Simulation summary

r2SCAN gives NiCo3U4 (space group #25) a volume of 17.0 A^3/atom. r2SCAN+rVV10 gives Ag3GaSnO5 (space group Cmc21) a formation energy of -1.18 eV per atom. PBEsol gives Ti3BO (space group #63) a volume of 11.2 A^3/atom. r2SCAN predicts that CuPd4Ni4 (space group #139) has a formation energy of -0.01 eV per atom. r2SCAN predicts that CoAl4 (space group Cmmm) has a modulus of rigidity (G) of 76 GPa and an elastic modulus (E) of 188 GPa. PBEsol predicts that AlAu (space group #11) has a volume of 16.9 A^3/atom. HSE06 gives beta-dialuminium titanium pentaoxide a magnetization M of 0.00 Bohr magnetons per atom. r2SCAN predicts that GaAuSiO5 (space group #51) has a mass per unit volume of 6.21 g/cm³, an energy above the convex hull of competing phases of 68 meV per atom and an E_coh of 4.90 eV per atom. r2SCAN predicts that Ni9CoY2 (space group #71) has a maximum magnetic moment on an individual atom of 1.89 Bohr magnetons, a magnetization of 0.36 T, a magnitude of the spin polarisation of the Fermi-level density of states of 51 % and a min(E_non-FM) − EFM of 185.4 meV per magnetic atom. r2SCAN+U gives RhFeO3 (space group #160) a magnetization M of 0.00 Bohr magnetons per atom. r2SCAN gives BeCN2 (space group Cc) a mass per unit volume of 2.80 g/cm³, an energy above the convex hull of competing phases of 104 meV per atom and an E_coh of 5.74 eV per atom. r2SCAN+rVV10 gives HgCo4Te4 (space group I4/mmm) a maximum magnetic moment on an individual atom of 1.57 Bohr magnetons, a magnetization of 0.00 T, a magnitude of the spin polarisation of the Fermi-level density of states of 0.00 % and a min(E_non-FM) − EFM of -16 meV per magnetic atom.